{"formula": "tetragonal LaOBr(001)/hexagonal Ru(10-10) interface", "xc": "r2SCAN+rVV10", "remark": "an idealized interface; this method failed its lab check", "inverse interface capacitance (electronic and ionic response) [m²/F]": -0.4, "additional equivalent oxide thickness (EOT) including ionic relaxation [Å]": -0.1}